Simulation summary

Q: What does DFT-PBEsol give for the band of the Ge-H stretch of GeH bonded to Cl and two Si (one mode per cell) at the reacting site before the step Cl* + H* → HCl(g) (with one atom from each of two neighbouring top atoms that aren't dimerised (GeH-Cl and GeH-H); each site atom also has an outer H) on otherwise H-covered Si(001)-2×1 (2.4 nm² cell) (remark: not checked against measurements; rough, from few k-points)?
A: The infrared intensity (per cell, summed over both in-plane directions) is 410 km/mol.

Q: What does r2SCAN + transition-state theory give for O-vacancy defect in an a-Ga-Zn-O film composition of Ga:Zn = 2:1 (atomic) (remark: a learned potential made the glass; not checked against measurements)?
A: The standard deviation over samples of the activation energy of the defect's diffusivity (charge +2, 100 to 400 °C) is 0.28 eV.

Q: What does HSE06 (relaxed in HSE06) + transition-state theory with r2SCAN prefactors give for a-In-Ga-Zn-O (In:Ga:Zn = 1:2:1) containing an H_i defect (N = 171 atoms, sample 3) (remark: a learned potential made the glass; the activation energy is too high, to judge by measurements)?
A: The log10 of the defect's diffusivity in cm²/s (charge +1, at 100 °C) is -18.2, the log10 of the defect's diffusivity in cm²/s (charge +1, at 200 °C) is -14.5, the log10 of the defect's diffusivity in cm²/s (charge +1, at 300 °C) is -12.2 and the log10 of the defect's diffusivity in cm²/s (charge +1, at 400 °C) is -10.5.

Task: estimate the r2SCAN+rVV10//rev-vdW-DF2 result for the reaction Mo(CH2CHCH2)Cp(CO)2(g) + 1/8 (CH3)3CNH2(g) → Mo(s) + 11/4 CH3CCH(g) + 1/8 CH3CN(g) + 2 CO(g) (remark: this method missed its lab check, putting depositions too far uphill).
Answer: electronic reaction energy 6.75 eV, reaction free energy with each gas at 1 bar (200 °C) 3.34 eV, reaction free energy with each gas at 1 bar (300 °C) 2.70 eV and reaction free energy with each gas at 1 bar (400 °C) 2.07 eV

Task: estimate the r2SCAN ΔSCF on HSE06 geometries result for a Zn atom (bonded to 3 O at 1.98 to 2.13 Å and 1 Ga at 2.48 Å; 3.0 Å from the defect's centre; 1.3 Å into the amorphous In3GaZn2O8 from the interface) at an O vacancy with added H (charge +1; 0.4 Å into the amorphous HfO2 from the interface) in a stack of amorphous HfO2 on amorphous In3GaZn2O8 (remark: atoms' shifts narrowly missed their lab check; one small model of the interface; atoms move off their sites; the passivant doesn't stay bonded at the defect).
Answer: core-level Zn 2p binding-energy shift (relative to the same atom without the defect) 0.43 eV

Q: What does rev-vdW-DF2 give for O loss from MoO$_2$Br$_2$* to give MoOBr$_2$* and O* on the Si-terminated (10$\bar{1}$1) facet of hexagonal-phase MoSi$_2$ (remark: this method missed its lab check)?
A: The activation barrier from the adsorbed reactant is 0.76 eV and the energy of the transition state relative to the gas-phase reactant is -2.65 eV.

Q: What does ωB97X-D3(BJ) give for gaseous SnMe3(OCH2CF3)⁻ (doublet, anion of: trimethyl(2,2,2-trifluoroethoxo)tin) (remark: the ion is at best metastable)?
A: The zero-point energy is 4.128 eV.

Task: estimate the rev-vdW-DF2 result for the splitting of SiH$_3$SiH$_2$SiH$_2$* into SiH$_2$SiH$_2$* and SiH$_3$* on the tetragonal WSi$_2$(112) surface with silicon as the outermost layer.
Answer: Si-Si distance in the transition state (breaking bond) 2.60 Å, magnitude of the transition state's imaginary frequency (rigid slab) 157 cm-1, net Bader charge on the adsorbate in the transition state 0.02 e and zero-point correction to the forward barrier -0.05 eV

Task: estimate the optB88-vdW//rev-vdW-DF2 result for the reaction Ti(N(CH3)2)2* → Ti(N(CH3)2)* + N(CH3)2* on N/Ti-terminated TiN(100) (remark: the same calculation in rev-vdW-DF2 missed its lab check).
Answer: activation barrier from the adsorbed reactant 2.11 eV

Q: What does PBE0-D3(BJ)/SMD//B3LYP-D4 give for the reaction H$_2$O$_2$ + SiF(OH)(SiH$_3$)$_2$ → H$_2$O + SiF(OH)(SiH$_3$)(OSiH$_3$) in aqueous solution (in pure water, 1 M undissociated molecules, continuum solvation only) (remark: checked against only a few measurements)?
A: The Gibbs energy of reaction at 25 °C is -520.7 kJ/mol.

Task: estimate the rev-vdW-DF2//r2SCAN+rVV10 result for SiPh(OMe)3 adsorbed on dried amorphous SiO2, with strained, exposed Si and 1.4 free OH per nm² (intact molecule, surface coverage 0.69 nm^-2) (remark: the same calculation in r2SCAN+rVV10 missed its lab check; one small patch, and a learned potential made the glass; the surface is metastable, as it has a lower form; at best metastable, as a reacted form is lower in r2SCAN+rVV10).
Answer: adsorption energy (negative if bound) -1.59 eV

Q: What does RPBE//rev-vdW-DF2 give for SiHF$_3$* -> SiF$_3$* + H* on IrSi(011) with Si termination, in the b < a < c setting (remark: not checked against measurements)?
A: The reaction energy (each species adsorbed separately) is -0.92 eV.

Q: What does rev-vdW-DF2 give for Al(CH$_3$)Br$_2$(ads) → Al(CH$_3$)Br(ads) + Br(ads) on Al$_3$Sc(111) with mixed Al/Sc termination (remark: this method missed its lab check)?
A: The activation barrier from the adsorbed reactant is 0.08 eV and the energy of the transition state relative to the gas-phase reactant is -1.84 eV.

Task: estimate the RPBE//rev-vdW-DF2 result for CH$_3$ on Ir(111) with 7.8 preadsorbed CH per nm² (1.03 nm² of surface per periodic cell) (remark: the same calculation in rev-vdW-DF2 missed its lab check on clean surfaces).
Answer: adsorption energy (negative if bound) -1.24 eV and change in adsorption energy from the clean surface (positive if weaker) 0.45 eV

Q: What does CCSD(T)//ωB97X-D3(BJ) give for the gas-phase dissociative ionization e⁻ + SiCl2(PMe3) → SiCl2⁺ + PMe3 + 2 e⁻ (remark: not checked against measurements)?
A: The thermochemical threshold energy at 0 K is 10.68 eV.

Q: What does ωB97M(2)//PBE0-D3(BJ) give for the gas-phase reaction CH2CCO → CH2C + CO (remark: not checked against measurements)?
A: The reaction enthalpy at 298 K is 167.0 kJ/mol.

Q: What does PBEsol on HSE06 geometries give for a complex of a N vacancy and the H interstitial in h-boron nitride (at the measured lattice, charge -1, spin 1/2, about Cs symmetry, nucleus: H with 1 B at 1.17 Å, part of the defect, 2.28 Å from the atom with the most spin)?
A: The isotropic ¹H hyperfine coupling a is 6.37 MHz, the axial ¹H hyperfine coupling b (A∥ = a + 2b) is 3.27 MHz and the net spin on the atom (in its Voronoi cell) is 0.037 electrons.

Task: estimate the ωB97M-V//r2SCAN+rVV10 result for RuCp2 adsorbed on bare monoclinic HfO2(001) (coverage 0.95 per nm², intact) (remark: not checked against measurements; the surface is metastable, as it has a lower form; a bond of the surface opens).
Answer: adsorption energy (negative if bound) -1.26 eV

Q: What does DFT (r2SCAN) give for the 13 non-hydroxyl O atoms (those within 4 Å of the defect) at interstitial H (charge -1; as a hydroxyl; nearest metals Zn at 2.5 Å, Ga at 2.8 Å, In at 2.9 Å, Zn at 3.0 Å and Ga at 3.1 Å) in a-InGaZnO$_4$ obtained at a quenching rate of 270 K ps⁻¹ (remark: not checked against measurements; a learned potential made the glass; metals trap two of the electrons, and in HSE06 such forms are almost never as stable as charge +1; includes a lasting rearrangement of the glass; without the cell's charged background, about 0.2 eV higher per unit of positive charge)?
A: The mean initial-state O 1s binding-energy shift (relative to the same atoms without the defect) is -0.10 eV.

Q: What does RPBE on r2SCAN geometries give for an Mo atom dissolved interstitially in amorphous Ni$_{60}$Nb$_{40}$ (geometry-optimized from the largest cavities, site average) (remark: not checked against measurements; a learned potential made the glass; some hops end in hardly any well)?
A: The solution energy at the easiest hop's saddle (against bulk Mo) is 2.26 eV.

Q: What does scalar-relativistic MP2 give for an isolated neutral Sn–Os atom pair (lowest-energy state found, zero impact parameter, as a function of c.m. collision energy) (remark: not checked against measurements; lacks spin-orbit coupling, which matters here)?
A: The distance of closest approach (at 1 eV) is 1.945 Å, the distance of closest approach (at 3 eV) is 1.878 Å, the distance of closest approach (at 10 eV) is 1.730 Å, the distance of closest approach (at 30 eV) is 1.517 Å and the distance of closest approach (at 100 eV) is 1.246 Å.

Q: What does r2SCAN-D4//ωB97X-D3(BJ) give for MoOF$_4$ + HCl → MoOClF$_3$ + HF (gas-phase protonolysis) (remark: the same calculation in ωB97M-V missed its lab check on transition metals' reaction enthalpies)?
A: The reaction enthalpy at 298 K is 22.7 kJ/mol.

Q: What does r2SCAN on HSE06 geometries give for a complex of N at the O position and N at the O position in c-indium sesquioxide (charge +3, spin 1/2, about C1 symmetry, nucleus: N with 1 N at 1.18 Å and 2 In at 2.40 to 2.45 Å, part of the defect and with the most spin) (remark: in a test radical the isotropic part was over 25% off the all-electron value)?
A: The isotropic ¹⁴N hyperfine coupling a is 17.2 MHz and the axial ¹⁴N hyperfine coupling b (A∥ = a + 2b) is 23.9 MHz.

Task: estimate the LAK on r2SCAN geometries result for a hydroxyl's H at interstitial H (charge +1) in amorphous In-Ga-Zn oxide (In:Ga:Zn = 1:1:4) (remark: such values missed their lab check, which had only other elements; a learned potential made the glass; some sites include a lasting rearrangement of the glass).
Answer: size of the quadrupole coupling C_Q of ²H (mean over the 3 sites where its O is bonded to 3 Zn) 0.218 MHz

Q: What does transition-state theory on HSE06-D3(BJ)//r2SCAN+rVV10 give for the reaction [C4H9S]* + Hf(NMe2)4 → NMe2* + [C4H9S]Hf(NMe2)3 (Hf(NMe2)4 = tetrakis(dimethylamido)hafnium) at a full inhibitor layer of butanethiol (bound by BuSH + OH* → C4H9S* + H2O; 3.1 per nm²) on amorphous Ta2O5 with 4.7 OH per nm² (1.27 nm² cell, gas at 10 Pa) (remark: not checked against measurements; no saddle was found; one patch of a glass that a learned potential made; the products lie above the transition state; the slab has a lower form; with estimated vibrations)?
A: The log10 of the reaction probability per collision (250 °C) is -0.6.

Q: What does DFT-PBEsol give for AlN (wurtzite), Gd content 16.7% of cation sites ((0001) film, biaxial strain ε = 0%, one quasi-random cation arrangement in an Al$_{40}$Gd$_8$N$_{48}$ cell) (remark: the same calculation in r2SCAN+rVV10 missed its lab check)?
A: The electromechanical coupling kt² is 8.9 %.

Task: estimate the hybrid DFT (HSE06) result for a vacancy of Ga next to a vacancy of P in zinc-blende GaP (F-43m) (charge -3, spin 1/2, about Cs symmetry, nucleus: Ga with 4 P at 2.35 to 2.37 Å, 3.95 Å from the atom with the most spin, mean of 2 alike) (remark: the isotropic part lacks core polarization).
Answer: principal ⁶⁹Ga hyperfine value (smallest in size) 139 MHz, principal ⁶⁹Ga hyperfine value (middle in size) 141 MHz and principal ⁶⁹Ga hyperfine value (largest in size) 157 MHz

Task: estimate the HSE06 + Boltzmann transport with a constant mean free path result for Y2Cu2In (P4/mbm) (r2SCAN structure) (remark: the same calculation in r2SCAN missed its lab check).
Answer: apparent carrier density from the size of the mean Hall coefficient at 295 K 4.50 ×10²² cm⁻³ and Hall mobility at 295 K per nm of mean free path 1.02 cm²/(V s)

Task: estimate the hybrid DFT (HSE06) result for F on O's site in amorphous In-Ga-Zn oxide (In:Ga:Zn = 1:1:2) (at an O site originally bonded to Ga at 1.86 Å, Ga at 1.88 Å, Zn at 1.99 Å, Fermi level at the conduction band minimum, against ½F2 and ½O2) (remark: a learned potential made the glass; not checked against measurements; one site in one model).
Answer: formation energy (charge +1) -0.74 eV

Task: estimate the DFT-PBEsol result for costibite (cobalt sulfoantimonide) (r2SCAN-relaxed structure, a < b < c) (remark: it has a gap, or nearly one, in some functional, so may be no metal).
Answer: ballistic conductance per area (across the (001) plane) 0.0878 ×10¹⁵ S/m², ballistic conductance per area (across the (100) plane) 0.0927 ×10¹⁵ S/m², ballistic conductance per area (across the (010) plane) 0.0644 ×10¹⁵ S/m², ballistic conductance per area (across the (110) plane) 0.0878 ×10¹⁵ S/m², ballistic conductance per area (across the (101) plane) 0.0914 ×10¹⁵ S/m² and ballistic conductance per area (across the (011) plane) 0.0729 ×10¹⁵ S/m²

Q: What does r2SCAN+rVV10 give for dicarbonyl(methylcyclopentadienyl)(nitrosyl)molybdenum adsorbed on a full inhibitor layer of aniline (bound by aniline → C6H6N* + ½ H2; 2.0 per nm²) on pristine W(110) (cell footprint 1.48 nm²) (remark: not checked against measurements)?
A: The molecular adsorption energy (negative if bound) is -4.17 eV.

Q: What does r2SCAN-D4/SMD//B3LYP-D4 with no outer waters give for the reaction of [In(C$_3$H$_4$N$_2$)(H$_2$O)$_5$]³⁺ with C$_3$H$_4$N$_2$ in water to yield [In(C$_3$H$_4$N$_2$)$_2$(H$_2$O)$_4$]³⁺ and H$_2$O (ligand, in any protonation state: imidazole) (remark: the same calculation in ωB97M-V/SMD missed its lab check; the method's mean absolute error on like measurements is 8.8 log units)?
A: The log10 of the binding constant at 25 °C is 4.3.